Simulation summary

PBEsol gives β-tin-type InSb in I-4m2 (+0.8% biaxial strain in the (001) plane) a (001) out-of-plane strain of -0.270 %.
PBE predicts that CaMnF₄ in I4/mcm (-1.2% biaxial strain in the (001) plane) has a (001) out-of-plane strain of 0.589 %.
PBE predicts that La₂ZnTi₃O₁₀ in I-4m2 (+1% biaxial strain in the (001) plane) has a (001) out-of-plane strain of -1.445 %.
r2SCAN gives ThGeO₄ in I4₁/a (+0.75% biaxial strain in the (001) plane) a (001) out-of-plane strain of -0.761 %.
PBE predicts that DyPtBi in F-43m (-1% biaxial strain in the (001) plane) (remark: doubtful: the cells may be in different spin or electronic states, so their differences needn't come from the stated change) has a (001) out-of-plane strain of 1.210 %.
PBEsol predicts that Ga₃AlAs₄ in P-4m2 (+2% biaxial strain in the (001) plane) has a (001) out-of-plane strain of -1.955 %.
PBE gives Ta₅Ge₃ in I4/mcm (+0.75% biaxial strain in the (001) plane) a (001) out-of-plane strain of -0.650 %.
PBE predicts that Mg₂CdZnS₄ in I-42m (-1.2% biaxial strain in the (001) plane) has a (001) out-of-plane strain of 1.623 %.
r2SCAN predicts that BaSrZr₂O₆ in P4/mmm (+3% biaxial strain in the (001) plane) has a (001) out-of-plane strain of -1.338 %.
PBE gives SnGeC₁₄ in P-4m2 (+1% biaxial strain in the (001) plane) a (001) out-of-plane strain of -0.477 %.
PBE predicts that rutile HfO₂ (+1.5% biaxial strain in the (001) plane) has a (001) out-of-plane strain of -0.867 %.
rev-vdW-DF2 gives Fe₂SSe in P4/nmm (+1.5% biaxial strain in the (001) plane) (remark: doubtful) a (001) out-of-plane strain of -1.627 %.
PBE+D3(BJ) gives VWN2Se2 in P4/mmm (+1.5% biaxial strain in the (001) plane) a (001) out-of-plane strain of -0.694 %.
PBEsol predicts that Cu₆TaVSe₈ in P-4m2 (+1% biaxial strain in the (001) plane) has a (001) out-of-plane strain of -0.425 %.
PBE gives Fe3Co2Mn in P4/mmm (-2% biaxial strain in the (001) plane) a (001) out-of-plane strain of 2.484 %.
PBEsol predicts that Cs2PbCdCl6 in P4/mmm (-0.5% biaxial strain in the (001) plane) has a (001) out-of-plane strain of 0.209 %.
LDA predicts that HfZrSi₂O₈ in I-4m2 (-1.5% biaxial strain in the (001) plane) has a (001) out-of-plane strain of 1.019 %.
PBE gives pre-perovskite PbTiO₃ (+0.75% biaxial strain in the (001) plane) a (001) out-of-plane strain of -0.383 %.
PBE gives CaSrTi2O6 in P4mm (-1.5% biaxial strain in the (001) plane) a (001) out-of-plane strain of 4.550 %.
r2SCAN gives HfTiZr₂O₈ in I-42m (+0.75% biaxial strain in the (001) plane) a (001) out-of-plane strain of -0.453 %.
PBE gives La2Sb in I4/mmm (+1% biaxial strain in the (001) plane) a (001) out-of-plane strain of -0.641 %.
PBE gives MgPb in P4/mmm (+3.6% biaxial strain in the (001) plane) a (001) out-of-plane strain of -5.433 %.
PBEsol gives TaSbV2O10 in P4 (-1.6% biaxial strain in the (001) plane) a (001) out-of-plane strain of 0.293 %.
PBE gives Co₄Hf₄Ge₇ in I4/mmm (-1% biaxial strain in the (001) plane) a (001) out-of-plane strain of 0.553 %.